Task: estimate the DD-r2SCAN result for Na on Ga's site in beta-Ga2O3 (space group C2/m) (in its lowest form at each charge) (remark: not checked against measurements).
Answer: relaxation volume (charge -1, Fermi level at the valence band top) 9.0 Å³ and relaxation volume (charge -1, Fermi level at the conduction band bottom) 1.9 Å³

Task: estimate the TASK result for amorphous InGaZnO4 of low density (4.75 g/cm³) (remark: a learned potential made the glass; not checked against measurements).
Answer: mean electron effective mass 0.372 m_e